Computed values

GeZrO3 [I4/m] was studied in r²SCAN+rVV10, where its volume equals 15.4 Å³/atom.